Compound; Symmetry; System; Theory; Remark; Result; experimental value
lithium thioantimonate (Li₃SbS₄); P4̄3m; +1% equibiaxial strain in (001); r2SCAN+SOC; -; calculated minimum direct band gap 1.696 eV; -
LiYAuGa; F-43m; -; DFT-HSE06; -; calculated band gap 0.00 eV; -
Ag1 La1 Pt2 Si2; P3̄m1; -; DFT-r2SCAN; -; "density of states within about 0.2 eV of the Fermi energy 0.493 states/eV per atom; unscreened plasma energy averaged over polarisation directions 5.512 eV; intraband plasma frequency ωp (E ∥ ab) 6.427 eV; free-carrier plasma energy in the c direction 2.924 eV; direction-averaged ρλ 11.69 10⁻¹⁶ Ω m²; ab-plane ρ × λ 9.156 10⁻¹⁶ Ω m²"; -
Hf1 Mg2 O4; Imma; -; MACE-MPA-0 (machine-learned potential); -; formation energy -3.17 eV per atom; -
N2 W3; R3̄m; -; DFT-r2SCAN; -; minimum optical phonon frequency ω_min at the Γ point (imaginary modes negative) 89.98 1/cm; -
LuIn2AuO6; P-1; -; vdW-DF-cx; -; calculated minimum direct band gap 1.536 eV; -
Ag1 Mg4 Sc4 Zn1; Cmmm; -; SevenNet-l3i5 (machine-learned potential); doubtful: it relaxed to a cell whose proportions differ from the given one's by over 8%; B0 47 GPa; -
boron monoselenide (BSe); R3̄m; under biaxial strain of +2% in the (0001) plane, other dimensions fixed; rev-vdW-DF2; -; calculated band gap 1.68 eV; -
SrTiPd2Al; I-4m2; on the lattice of SrScPd2Al; DFT-PBEsol; -; "300 K lattice-scattering resistivity in the basal plane 86.52 μΩ-cm; phonon-limited resistivity along the c axis at 300 K 234.5 μΩ-cm; electron-phonon coupling constant λ 0.631; 300 K electron mean free path 1.712 nm"; -
ordered BaHf₀.₅Ti₀.₅RhP₂; C222; -; DFT-HSE06; -; V/N 21.2 Å^3/atom; -
Sc3Hf2ZrNi6; C2/m; -; DFT-PBEsol; doubtful: the cell and its end members may not have kept one structure; ΔE_mix vs. P4/mmm ScZrNi₂ and P4/mmm ScHfNi₂ 0.045 meV per atom; -
ZrNb2Al; P4/mmm; -; DFT-HSE06; -; calculated band gap 0.00 eV; -
Nb2PtPd; I4/mmm; -; DFT-HSE06; -; minimum optical phonon frequency ω_min at the Γ point (imaginary modes negative) 106.1 1/cm; -
Bi1 Ni1 Se1; Pmn2₁; -; r2SCAN+rVV10; -; V/N 20.4 Å^3/atom; -
Y2Zn2Te; P-6m2; -; DFT-PBEsol; -; V/N 23.5 Å^3/atom; -
Ba1 Cr1 F6; R3̄m; under 12 GPa pressure; DFT (LDA); -; "density of states within about 0.2 eV of the Fermi energy 0.833 states/eV per atom; near-EF spin polarization 100 %; highest spin magnetic moment among all atomic sites 1.753 Bohr magnetons"; -
CaTiO3; R-3; -; GW (G0W0@r2SCAN); -; calculated band gap 5.82 eV; CaTiO3 (orthorhombic, Pnma): band gap 3.6 eV
Ir1 O6 Rh1 Sr1; P312; -; DFT-PBEsol; -; "C13 60.10 GPa; C33 84.81 GPa; C44 36.56 GPa; highest spin magnetic moment among all atomic sites 0.481 Bohr magnetons; ν (Hill average) 0.329; polycrystalline longitudinal elastic wave velocity vl 4.731 km s⁻¹"; -
Hf3 S2 Se1 Te3; R3; -1% equibiaxial strain in (0001); DFT (LDA); -; density of states within about 0.2 eV of the Fermi energy 0.236 states/eV per atom; -
Ag1 Cu1 Y1; Cmcm; -; DFT-HSE06; -; density of states within about 0.2 eV of the Fermi energy 0.548 states/eV per atom; -
Be1 Hg1 S2; I4̄2d; -; MACE-MPA-0 (machine-learned potential); -; "isotropic shear modulus μ (Hill approximation) 30.56 GPa; VRH Young's modulus 79.07 GPa; C11 96.16 GPa; C12 53.43 GPa; C13 51.40 GPa; C33 75.33 GPa"; -
CuAl2-type AgIn₂; -; under 1 GPa pressure; PET-MAD-S 1.6 (machine-learned potential); without LO-TO splitting; maximum zone-center phonon frequency (no LO-TO splitting) 175 1/cm; -
BaSrIn2; P4/mmm; -; DFT-PBEsol; -; minimum optical phonon frequency ω_min at the Γ point (imaginary modes negative) 68.79 1/cm; -
Al1 Ga1 In1 Sb3; C222₁; -; GW (G0W0@r2SCAN); -; calculated band gap 1.12 eV; -
thortveitite-type scandium disilicate; -; +1% [001] uniaxial strain, lateral dimensions fixed; DFT-PBEsol; -; calculated minimum direct band gap 4.542 eV; -
Sr4 Te3; R3̄m; [112̄0] axis strained uniaxially by +2%; PET-MAD-S 1.6 (machine-learned potential); -; minimum optical phonon frequency ω_min at the Γ point (imaginary modes negative) 35.93 1/cm; -
Be3 S5 Se1 Zn3; P3m1; +1% equibiaxial strain in (0001); DFT-PBEsol; -; static εr 8.6; -
Li1 N1 Se1 Th1; R3̄m; -; PBE0-1/3; -; B0 84 GPa; -
ordered Cd₀.₂₅Hg₀.₅Zn₀.₂₅S; Cm; [100] axis strained uniaxially by -0.5%; DFT-HSE06; -; "a 13.52 Å; cell length b 4.083 Å; unit-cell edge length c 7.103 Å; crystal density 6.075 g/cc; mean nearest-neighbour distance 2.451 Å; shortest bond length from Cd to its first coordination sphere 2.521 Å"; -
Ag1 F6 Fr2 Ga1; Fm3̄m; under biaxial strain of +1.5% in the (111) plane, other dimensions fixed; HSE03; -; minimum optical phonon frequency ω_min at the Γ point (imaginary modes negative) 50.15 1/cm; -
Ga1 Si3 W2; P4mm; -; DFT-PBEsol; -; formation energy -0.31 eV per atom; -
SrIn2SnO6; R3; -; DFT-PBEsol; -; "C44 50.95 GPa; ν (Hill average) 0.331; polycrystalline longitudinal elastic wave velocity vl 5.701 km s⁻¹; isotropic aggregate VS 2.865 km s⁻¹; θD^el 401.2 K"; -